amorphous InGaZnO_x (In/Ga/Zn molar ratio 1/1/2), Ga atom (bonded to 4 O at 1.83 to 1.89 Å) (the lower in coupling of 2 such), sample 4, generated by quenching, no defect introduced / r2SCAN with semicore states (remark: such values missed their lab check; a learned potential made the glass) / ⁷¹Ga quadrupole coupling constant (C_Q): -14.3 MHz
hexagonal Rh7B3 (#186), geometry optimized at the r²SCAN level / DFT (r2SCAN) / average carrier speed at the Fermi level: 1.79 ×10⁵ m/s
RuAl(110) (clean surface), C atom (in C5CrO5; bonded to O and Cr; one of 2 alike) of reacted Cr(CO)6 (split into C5CrO5 (on Al and Ru) and CO (on Al and Ru)), coverage = 1.00/nm2 / r2SCAN ΔSCF on r2SCAN+rVV10 geometries (remark: not checked against measurements; other products may be lower) / XPS chemical shift of C 1s vs. C bonded to O and Cr in the free Cr(CO)6 molecule, corrected by adding the adsorbate-free surface's work function: -3.22 eV / initial-state part of the C 1s shift (relative to C bonded to O and Cr in gaseous Cr(CO)6, after adding the adsorbate-free surface's work function): -0.73 eV / final-state (screening) part of the C 1s shift (relative to C bonded to O and Cr in gaseous Cr(CO)6, after adding the adsorbate-free surface's work function): -2.49 eV
OH-terminated amorphous SiO2 (4.1 OH nm⁻²), tetrakis(dimethylamido)titanium adsorbed on a full inhibitor layer of acetic acid (bound by AcOH + OH* → C2H3O2* + H2O; 3.4 per nm²), less one molecule per cell,, lateral cell area: 1.45 nm² / optB88-vdW//r2SCAN+rVV10 (remark: not checked against measurements; one patch of a glass that a learned potential made; the slab has a lower form) / energy change on adsorption of the intact molecule (negative if bound): -1.09 eV
rhombohedral indium gallium zinc oxide (#160), In-site Bi (BiIn) / hybrid DFT (HSE06) / nearest-neighbor Bi-O distance (charge state +2): 2.10 Å / off-center displacement of Bi (charge state +2): 0.00 Å / nearest-neighbor Bi-O distance (charge state 0): 2.32 Å / off-center displacement of Bi (charge state 0): 0.02 Å
gaseous SiH2(iPr-amd), name: (N,N'-diisopropylacetamidinato)dihydridosilicon / ωB97M-V//ωB97X-D3(BJ) (remark: not checked against measurements) / AEA (anion rearranges): 1.38 eV
Gd/F co-substituted tetragonal ZrO2 of space group P42/nmc, with Gd on 3.12% of cation sites and F on 1.56% of anion sites, relaxed lattice parameters and positions (zero stress), one Zr31GdO63F SQS, no configurational averaging / DFT (LDA) (remark: the same calculation in r2SCAN+rVV10 missed its lab check) / mean static k value at fixed strain: 40.1 / smallest principal value of εr^S (static): 20.5 / middle principal static relative permittivity at fixed strain: 48.8 / maximum principal static dielectric constant, strain-clamped: 51.0
OSG network (SiCOH) of composition Si30C10O55H30 with a third as many CH3 groups as silicon atoms, one Xe atom, most favorable site in one cell, center to nearest glass atom 2.72 Å before insertion, shortest contact after insertion 3.14 Å for Xe–H / r2SCAN+rVV10 (remark: not checked against measurements; the glass is a bond-switching model) / dissolution energy (referenced to the free gas, negative if favorable): -0.28 eV / E_sol(with ZPE) − E_sol(without ZPE): 0.01 eV